CuZn(110) on La2O3(0001) (A-type sesquioxide structure) by r²SCAN+rVV10 with HSE06 band edges → n-type Schottky barrier height 2.51 eV
I41/amd Sn(100) on P63mc CdS(11-20) by r²SCAN+rVV10 with HSE06 band edges (remark: this method failed a lab check: a barrier's change between two metals on one substrate) → n-type Schottky barrier height 0.31 eV, p-type Schottky barrier height 1.89 eV
zinc blende-type SiC(110) with a Rh(111) overlayer by r²SCAN+rVV10 with HSE06 band edges → n-type Schottky barrier height 0.89 eV
NdSe(100) (Fm-3m)/Sc2O3(100) (Ia-3) by r²SCAN+rVV10 with HSE06 band edges (remark: this method failed a lab check: a barrier's change between two metals on one substrate; 4f levels left out) → n-type Schottky barrier height 0.64 eV, p-type Schottky barrier height 5.04 eV
MoP in contact with GaN(000-1) by r²SCAN with HSE06 band edges (remark: this method failed its lab check) → n-type Schottky barrier height -1.28 eV, p-type Schottky barrier height 4.43 eV
CoSn(10-10) (P6/mmm)/Ba2ZnN2(001) (I4/mmm) by r²SCAN+rVV10 with HSE06 band edges (remark: this method failed a lab check: a barrier's change between two metals on one substrate) → n-type Schottky barrier height 0.63 eV, p-type Schottky barrier height 0.55 eV
TiCu2Al on SiGe(001) by r²SCAN with HSE06 band edges (remark: this method failed its lab check) → n-type Schottky barrier height 0.33 eV, p-type Schottky barrier height 0.70 eV
Mg2Cu in contact with Si(111) by r²SCAN with HSE06 band edges (remark: this method failed its lab check) → n-type Schottky barrier height 0.64 eV, p-type Schottky barrier height 0.48 eV